RPBE//r2SCAN+rVV10 predicts that S-adsorbed Ru(10-10) (θ = 13.1 S/nm², initially adsorbate-free surface) (cell area 0.92 nm²) (remark: a rebuilt layer, which a real surface needn't reach; r2SCAN+rVV10 missed its lab check on level shifts; r2SCAN+rVV10's magnetism here may be an artefact) has a work function of 5.13 eV and a change in work function from the unmodified surface of 0.56 eV. RPBE//r2SCAN+rVV10 predicts that Br-adsorbed Pd(111) (θ = 7.6 Br/nm², initially adsorbate-free surface) (cell area 0.79 nm²) (remark: a rebuilt layer, which a real surface needn't reach; its electronic state is in doubt; r2SCAN+rVV10 missed its lab check on level shifts; r2SCAN+rVV10's magnetism here may be an artefact) has a work function of 5.18 eV and a change in work function from the unmodified surface of 0.15 eV. rev-vdW-DF2 gives an adlayer of CH on the Al termination of NiAl(100) (A = 1.0 nm²) (remark: lies above a mixture of thinner and denser layers in rev-vdW-DF2) a work function (6.0 per nm²) of 3.73 eV and a mean Bader charge per adsorbate (6.0 per nm²) of -2.09 e. r²SCAN predicts that a freestanding (010) thin film (t = 0.77 nm) of RhSi (No. 62) (thickness of 5 atomic planes) (remark: this method missed its lab check on elements' work functions; magnetic here, unlike the bulk, perhaps spuriously) has a work function of 4.84 eV. RPBE on rescaled r2SCAN geometries gives a freestanding NW (wire axis ∥ [111], D = 2.15 nm) of ScAl3 (No. 221) (151 atoms/cell, cell formula Al113Sc38) (remark: this method missed its lab check on elements' work functions) a work function of 3.68 eV. rev-vdW-DF2 gives an Al-terminated D023-ZrAl3(110) slab with adsorbed atomic H (A = 1.47 nm²) a work function (8.2 per nm²) of 4.71 eV, a mean Bader charge per adsorbate (8.2 per nm²) of -0.76 e, a work function (12.2 per nm²) of 4.88 eV, a mean Bader charge per adsorbate (12.2 per nm²) of -0.76 e, a work function (20.4 per nm²) of 4.89 eV and a mean Bader charge per adsorbate (20.4 per nm²) of -0.76 e. rev-vdW-DF2 gives an adlayer of atomic Rh on Rh(100) (A = 1.16 nm²) (remark: at best metastable in rev-vdW-DF2; lies above a mixture of thinner and denser layers in rev-vdW-DF2) a work function (15.5 per nm²) of 5.35 eV and a mean Bader charge per adsorbate (15.5 per nm²) of -0.04 e. r2SCAN+rVV10 gives H-adsorbed Au(100) (θ = 5.9 H/nm², initially adsorbate-free surface) (cell area 1.34 nm²) (remark: this method missed its lab check on level shifts) a work function of 5.18 eV and a change in work function from the unmodified surface of 0.06 eV. r2SCAN+rVV10 predicts that the reconstructed C54 TiSi2(001) slab with 15.3 Br per nm² adsorbed (cell area 1.57 nm²) (remark: a lower structure may exist; a rebuilt layer, which a real surface needn't reach; r2SCAN+rVV10's magnetism here may be an artefact) has a work function of 4.76 eV and a change in work function from the unmodified surface of 0.26 eV. rev-vdW-DF2 gives an adlayer of atomic N on Al/Ru-terminated RuAl(110) (1.01 nm² cell) (remark: the surface itself rearranges) a work function (11.8 per nm²) of 4.50 eV and a mean Bader charge per adsorbate (11.8 per nm²) of -1.62 e. RPBE//r2SCAN+rVV10 gives H-adsorbed Ag(111) (θ = 6.9 H/nm², initially adsorbate-free surface) (cell area 0.86 nm²) (remark: r2SCAN+rVV10 missed its lab check on level shifts) a work function of 4.50 eV and a change in work function from the unmodified surface of 0.24 eV. rev-vdW-DF2 predicts that an adlayer of CH3C on Ir(100) (1.19 nm² cell) has a work function (0.8 per nm²) of 5.44 eV, a mean Bader charge per adsorbate (0.8 per nm²) of -0.32 e, a work function (3.4 per nm²) of 4.63 eV, a mean Bader charge per adsorbate (3.4 per nm²) of -0.36 e, a work function (5.0 per nm²) of 4.30 eV and a mean Bader charge per adsorbate (5.0 per nm²) of -0.37 e. rev-vdW-DF2//r2SCAN+rVV10 predicts that initially adsorbate-free CoSi2(111) with an outermost Si-Co-Si trilayer, bearing 3.6 adsorbed N atoms per nm² (cell area 1.10 nm²) (remark: a rebuilt layer, which a real surface needn't reach; this coverage is unstable against its neighbours, or a lower structure was missed) has a work function of 4.68 eV and a change in work function from the unmodified surface of -0.61 eV. rev-vdW-DF2 predicts that atomic nitrogen adsorbed as a layer on Si/Ti-terminated Ti5Si3(0001) (A = 1.44 nm²) has a work function (2.1 per nm²) of 4.60 eV, a mean Bader charge per adsorbate (2.1 per nm²) of -1.77 e, a work function (4.2 per nm²) of 4.91 eV and a mean Bader charge per adsorbate (4.2 per nm²) of -1.68 e. PBEsol on rescaled r2SCAN geometries predicts that a freestanding NW (wire axis ∥ [110], D = 0.95 nm) of ScAl2 (No. 227) (21 atoms/cell, cell formula Al14Sc7) (remark: this method missed its lab check on elements' work functions; the density wasn't fully converged) has a work function of 3.89 eV. r²SCAN predicts that a freestanding NW (wire axis ∥ [2-1-10], D = 0.81 nm) of Ta2N (No. 164) (12 atoms/cell, cell formula Ta8N4) (remark: this method missed its lab check on elements' work functions; magnetic here, unlike the bulk, perhaps spuriously) has a work function of 4.23 eV. RPBE on rescaled r2SCAN geometries predicts that a freestanding (110) thin film (t = 2.29 nm) of OsSi (No. 221) (thickness of 11 atomic planes) (remark: this method missed its lab check on elements' work functions) has a work function of 4.92 eV. PBEsol on rescaled r2SCAN geometries predicts that a freestanding (111) thin film (t = 2.99 nm) of HfN (No. 225) (23-atomic-layer slab with two Hf-terminated surfaces) (remark: this method missed its lab check on elements' work functions) has a work function of 4.58 eV. r²SCAN gives a freestanding NW (wire axis ∥ [111], D = 0.81 nm) of AlOs (No. 221) (20 atoms/cell, cell formula Al10Os10) (remark: this method missed its lab check on elements' work functions; partly reconstructed from the ideal cut; magnetic here, unlike the bulk, perhaps spuriously) a work function of 4.80 eV. RPBE on rescaled r2SCAN geometries gives a freestanding (10-10) thin film (t = 0.78 nm) of TaSi2 (No. 180) (11 atomic planes thick, silicon outermost on each side, initially 0.66 Å from the silicon plane beneath) (remark: this method missed its lab check on elements' work functions) a work function of 4.40 eV.